Simulation summary

formula & case & theory & remark & C_Q(¹⁷O) [MHz] & asymmetry parameter η of the electric field gradient tensor \\
\hline
non-crystalline InGaZnO$_4$ formed by cooling at 3 kelvin per picosecond & O atom (bonded to 1 In and 2 Ga at 1.83 to 2.13 Å), non-defective cell, melt-quench realization 1 & r²SCAN & such values missed their lab check; a learned potential made the glass & 6.10 & 0.12 \\